First-principles data

Within HSE06, K2W3Mo3Se6 in P-6 is found to have a calculated band gap of 0.62 eV.